formula & symmetry & method & remark & logarithmic volume derivative of the magnetic moment & bulk modulus [GPa] \\
\hline
barium nickel ruthenium arsenide (BaNiRuAs2) & I-4m2 & DFT-r2SCAN & - & 9.90 & 72.4 \\
erbium chromium boride (ErCrB4) & Pbam & DFT-r2SCAN & 4f moments left out & 2.19 & 209 \\
intermetallic Mn4FeRh5 & P4/mmm & DFT-r2SCAN & - & 0.30 & 188 \\
SrCo2Ga2 & I4/mmm & DFT-r2SCAN & - & 1.47 & 54.1 \\
SrNi6P2 & Cmmm & DFT-r2SCAN & - & 0.37 & 93.3 \\
intermetallic CrFeIr2 & Pmm2 & DFT-r2SCAN & - & 1.40 & 223 \\
intermetallic Ca14LaMg & P4/mmm & DFT-r2SCAN & - & 1.82 & 18.3 \\
Ho2FeC4 & Ibam & DFT-r2SCAN & 4f moments left out & 3.40 & 156 \\
Sr3La3Sn4 & Amm2 & DFT-r2SCAN & - & 1.10 & 42.1 \\
scandium chromium antimonide (Sc6CrSb2) & P-62m & DFT-r2SCAN & - & 0.84 & 68.6 \\
intermetallic V2CuAu & P4mm & DFT-r2SCAN & - & 2.29 & 144 \\
NbV2Ge6 & C222 & DFT-r2SCAN & - & 5.16 & 144 \\
BaSrRuO4 & I4mm & DFT-r2SCAN & - & 0.19 & 131 \\
barium nickel oxide (Ba3Ni2O6) & I4/mmm & r2SCAN+U & - & 1.47 & 96.5 \\
titanium rhodium germanide (TiRhGe) & Ima2 & DFT-r2SCAN & - & 2.62 & 185 \\
intermetallic NiPd4Pt & C2/m & DFT-r2SCAN & - & 0.88 & 192 \\
intermetallic Sc6NiSn2 & P-62m & DFT-r2SCAN & - & 0.09 & 76.1 \\
YZr2Zn9 & R-3m & DFT-r2SCAN & - & 0.32 & 103 \\
intermetallic Ti3Co2In & P4/mmm & DFT-r2SCAN & - & 1.63 & 130 \\
Sr3Ga2NbO9 & P-3m1 & DFT-r2SCAN & - & 0.17 & 170 \\
intermetallic LaSc3Zn4 & P4/mmm & DFT-r2SCAN & - & -2.27 & 68.7 \\
silver iron tin selenide (Ag2FeSn3Se8) & R-3m & DFT-r2SCAN & - & 0.29 & 58.7 \\
vanadium nickel silicide (V2Ni9Si) & P4/mmm & DFT-r2SCAN & - & 2.80 & 232 \\
praseodymium iron germanide (PrFe2Ge2) & I4/mmm & DFT-r2SCAN & 4f moments left out & 0.61 & 104 \\